the reactant complex of the gas-phase oxidative addition Ir(C2H4)Cp + N2H4 → Ir(C2H4)(NH2)2Cp, singlet by ωB97X-D3(BJ) => S − ΣS(free reactants) at 298 K, 1 bar -172.5 J/(mol K), Hirshfeld partial charge summed over the first reactant's atoms -0.24 e
reactant complex of the gas-phase ligand exchange SnCl2 + Si(CH3)3(N(CH3)2) → Sn(N(CH3)2)Cl + SiCl(CH3)3, total electron spin 0 by ωB97X-D3(BJ) => S − ΣS(free reactants) at 298 K, 1 bar -195.0 J/(mol K), Hirshfeld partial charge summed over the first reactant's atoms -0.25 e
product complex of the gas-phase abstraction Cu(P(CH3)3)Cp + O → Cu(P(CH2)(CH3)2)Cp + OH, triplet state by ωB97X-D3(BJ) => S − ΣS(free reactants) at 298 K, 1 bar -90.4 J/(mol K), Cu–O bond length (additional bond between the reactants) 1.88 Å, MBO of the extra Cu–O bond between the two reactants 0.87, Hirshfeld partial charge summed over the first reactant's atoms 0.51 e, sum of atomic spin populations over the first reactant 1.87
the reactant complex of the gas-phase ligand exchange RhCl3 + GeH4 → RhHCl2 + GeH3Cl, singlet by ωB97X-D3(BJ) (remark: a ground state's spin is unsure) => S − ΣS(free reactants) at 298 K, 1 bar -149.7 J/(mol K)
pre-reactive complex for the protonolysis reaction Al(C2H5)2(OH) + H2O → Al(C2H5)(OH)2 + C2H6 in the gas phase, total electron spin 0 by ωB97X-D3(BJ) => S − ΣS(free reactants) at 298 K, 1 bar -139.4 J/(mol K), Hirshfeld partial charge summed over the first reactant's atoms -0.23 e
reactant complex (RC) for the insertion reaction TaI5 + SiHCl → Ta(SiHClI)I4 in the gas phase, total electron spin 0 by ωB97X-D3(BJ) => S − ΣS(free reactants) at 298 K, 1 bar -169.3 J/(mol K), Ta–H bond length (additional bond between the reactants) 1.92 Å, MBO of the extra Ta–H bond between the two reactants 0.42, Hirshfeld partial charge summed over the first reactant's atoms 0.10 e
product complex of the gas-phase protolysis RuOF4 + (CH3)2NNH2 → RuO(CH3N(CH3)NH)F3 + HF, total electron spin 0 by ωB97X-D3(BJ) => S − ΣS(free reactants) at 298 K, 1 bar -162.7 J/(mol K), F–H bond length (additional bond between the reactants) 1.54 Å, MBO of the extra F–H bond between the two reactants 0.13, Hirshfeld partial charge summed over the first reactant's atoms -0.43 e
reactant complex (RC) for the insertion reaction IrH(CO)4 + SiCl2 → Ir(SiHCl2)(CO)4 in the gas phase, total electron spin 0 by ωB97X-D3(BJ) => S − ΣS(free reactants) at 298 K, 1 bar -168.1 J/(mol K), Hirshfeld partial charge summed over the first reactant's atoms 0.38 e
pre-reaction complex of the gas-phase ligand exchange Ta(CH3)3Cl2 + Zn(C2H5)2 → Ta(C2H5)(CH3)2Cl2 + Zn(C2H5)(CH3), total electron spin 0 by ωB97X-D3(BJ) => S − ΣS(free reactants) at 298 K, 1 bar -168.1 J/(mol K), Hirshfeld partial charge summed over the first reactant's atoms 0.03 e
post-reaction complex of the ligand exchange MoH(O)2Cl + AlH3 → MoH2(O)2 + AlH2Cl in the gas phase, total electron spin 0 by ωB97X-D3(BJ) => S − ΣS(free reactants) at 298 K, 1 bar -152.2 J/(mol K), O–Al bond length (additional bond between the reactants) 1.81 Å, MBO of the extra O–Al bond between the two reactants 0.77, Hirshfeld partial charge summed over the first reactant's atoms -0.03 e
reactant complex (RC) for the abstraction Ga(CH3)3(g) + O(g) → Ga(CH2)(CH3)2(g) + OH(g), triplet state by ωB97X-D3(BJ) => S − ΣS(free reactants) at 298 K, 1 bar -97.7 J/(mol K), Ga–O bond length (additional bond between the reactants) 1.83 Å, MBO of the extra Ga–O bond between the two reactants 1.01, Hirshfeld partial charge summed over the first reactant's atoms 0.31 e, sum of atomic spin populations over the first reactant 1.02
reactant complex of the gas-phase reaction MoH2Cp2 + Si(CH3)(OSiH3)3 → MoH2(CH3)Cp + Si(OSiH3)3(cyclo[CHCHCHCHCH]), singlet; second reactant: a molecular model of a methyl; surface modeled: a low-k organosilicate by ωB97X-D3(BJ) => S − ΣS(free reactants) at 298 K, 1 bar -178.1 J/(mol K), Hirshfeld partial charge summed over the first reactant's atoms 0.07 e
pre-reaction complex of the gas-phase oxidative addition MoCl4 + SiHCl3 → MoH(SiCl3)Cl4, triplet state by ωB97X-D3(BJ) => S − ΣS(free reactants) at 298 K, 1 bar -149.7 J/(mol K), Mo–Cl bond length (additional bond between the reactants) 2.74 Å, MBO of the extra Mo–Cl bond between the two reactants 0.32, Hirshfeld partial charge summed over the first reactant's atoms -0.12 e, sum of atomic spin populations over the first reactant 1.98
reactant complex (RC) for Al(N(CH3)2)3 + Cl → Al(CH3NCH2)(N(CH3)2)2 + HCl, a gas-phase abstraction, calculated as a doublet by ωB97X-D3(BJ) => S − ΣS(free reactants) at 298 K, 1 bar -113.4 J/(mol K), Al–Cl bond length (additional bond between the reactants) 2.14 Å, MBO of the extra Al–Cl bond between the two reactants 1.09, Hirshfeld partial charge summed over the first reactant's atoms 0.27 e, sum of atomic spin populations over the first reactant 1.00
the product complex of the gas-phase protolysis W((CH3)3CN)2(N(CH3)2)2 + HI → W((CH3)3CN)2(N(CH3)2)I + HN(CH3)2, singlet by ωB97X-D3(BJ) => S − ΣS(free reactants) at 298 K, 1 bar -183.2 J/(mol K), Hirshfeld partial charge summed over the first reactant's atoms 0.14 e
product complex of the gas-phase ligand exchange Pt(CH3)3Cp + Al(CH3)3 → Pt(CH3)4 + Al(CH3)2Cp, total electron spin 0 by ωB97X-D3(BJ) => S − ΣS(free reactants) at 298 K, 1 bar -225.0 J/(mol K), Pt–Al bond length (additional bond between the reactants) 2.48 Å, MBO of the extra Pt–Al bond between the two reactants 0.24, Pt–C bond length (additional bond between the reactants) 2.37 Å, MBO of the extra Pt–C bond between the two reactants 0.34, Hirshfeld partial charge summed over the first reactant's atoms 0.05 e